PBEsol gives Ca2Mg2SiGe (Pmc21) (cell parameters taken from Sr2Mg2SiGe) a mean distance to the nearest neighbour of 2.925 Å and a mean distance from the Ca site to its 16 nearest neighbours of 3.564 Å. r2SCAN gives Ga3AlP2Sb2 (R3m) (ε = +2.4% along [11-20], all other strain components zero) a mean distance to the nearest neighbour of 2.469 Å, a shortest distance from Ga to its first shell of neighbours of 2.375 Å and a longest distance from Ga to its first shell of neighbours of 2.666 Å. r2SCAN gives CaZnAg4 (F-43m) (cell parameters taken from CaMgAg4) a mean distance to the nearest neighbour of 2.947 Å and a mean distance from the Zn site to its 16 nearest neighbours of 3.310 Å. r2SCAN predicts that Ti2CoAl8 (P4/mmm) (cell parameters taken from Zr2CoAl8) has a mean distance to the nearest neighbour of 2.676 Å and a mean distance from the Ti site to its 12 nearest neighbours of 2.883 Å. HSE06 predicts that InGaPSb (Pmm2) (ε = +3% along [100], all other strain components zero) has a mean distance to the nearest neighbour of 2.591 Å, a shortest distance from Sb to its first shell of neighbours of 2.641 Å and a longest distance from Sb to its first shell of neighbours of 2.795 Å. r2SCAN predicts that Hf5Cd (P4/mmm) (+2% uniaxial strain along [100], other dimensions held) has a mean distance to the nearest neighbour of 3.132 Å, a shortest distance from Hf to its first shell of neighbours of 3.123 Å and a longest distance from Hf to its first shell of neighbours of 3.224 Å. HSE06 predicts that Mg2SeTe (P4/mmm) (under +2.25% shear between [100] and [001]) has a mean distance to the nearest neighbour of 2.848 Å, a shortest distance from Te to its first shell of neighbours of 2.848 Å and a longest distance from Te to its first shell of neighbours of 2.859 Å. r²SCAN+D3(BJ) predicts that skippenite (Bi2Se2Te) (under +3.6% shear between [1-100] and [11-20]) has a mean distance to the nearest neighbour of 2.923 Å, a shortest distance from Bi to its first shell of neighbours of 2.848 Å and a longest distance from Bi to its first shell of neighbours of 3.239 Å. r2SCAN predicts that TiAl2Si (I-4m2) (cell parameters taken from ZrAl2Si) has a mean distance to the nearest neighbour of 2.756 Å and a mean distance from the Ti site to its 12 nearest neighbours of 2.859 Å. HSE06 gives CdGaAlSSe3 (P1) (+2% (001) biaxial strain, out-of-plane dimension fixed) a mean distance to the nearest neighbour of 2.388 Å, a shortest distance from Cd to its first shell of neighbours of 2.594 Å and a longest distance from Cd to its first shell of neighbours of 2.686 Å. r2SCAN predicts that MgY2In (Fm-3m) (cell parameters taken from MgSc2In) has a mean distance to the nearest neighbour of 3.074 Å and a mean distance from the Y site to its 8 nearest neighbours of 3.074 Å. r2SCAN predicts that In6Sb3Te2Se (C2/m) (cell parameters taken from Y6Sb3Te2Se) has a mean distance to the nearest neighbour of 3.005 Å and a mean distance from the In site to its 6 nearest neighbours of 3.062 Å. HSE06 gives Ag5H4F (R-3m) (cell parameters taken from Na5H4F) a mean distance to the nearest neighbour of 2.280 Å and a mean distance from the Ag site to its 6 nearest neighbours of 2.397 Å. HSE06 gives Ba3HfZr2O9 (P-3m1) (+2.25% shear strain between [0001] and [11-20]) a mean distance to the nearest neighbour of 2.255 Å, a shortest distance from O to its first shell of neighbours of 2.070 Å and a longest distance from O to its first shell of neighbours of 2.117 Å. HSE06 predicts that KSeO2F (P21/m) (ε = +1.6% along [100], all other strain components zero) has a mean distance to the nearest neighbour of 1.930 Å, a shortest distance from Se to its first shell of neighbours of 1.634 Å and a longest distance from Se to its first shell of neighbours of 1.634 Å. r2SCAN predicts that Hf3N2 (R-3m) (cell parameters taken from Ti3N2) has a mean distance to the nearest neighbour of 2.124 Å and a mean distance from the Hf site to its first shell of neighbours of 2.127 Å.